Calculated properties

Na3LiZn2S4 (space group Imm2), +0.8% uniaxial strain along [100] by DFT (PBE) -> electron effective mass 0.23 electron masses
ZrPtS4 (space group P2/m), under biaxial strain of -3% in the (100) plane, other dimensions fixed by PBE+D3(BJ) (remark: doubtful) -> electron effective mass 0.62 electron masses
PbCdI4 (space group P3m1) by revPBE+D3(BJ) -> electron effective mass 0.50 electron masses
BaPbHf2O6 (space group P4/mmm) by DFT (PBEsol) (remark: doubtful) -> electron effective mass 0.83 electron masses
Na2H2OSe (space group Pm), 8 GPa by DFT (PBE) -> electron effective mass 0.31 electron masses
PbZnSe2 (space group P3m1) by rev-vdW-DF2 -> electron effective mass 0.35 electron masses
Na3CuO3 (space group P42/mnm), -1.5% (110) biaxial strain by DFT-LDA (remark: doubtful) -> electron effective mass 2.13 electron masses
tetragonal perovskite sodium tantalum oxide by BLYP -> electron effective mass 0.43 electron masses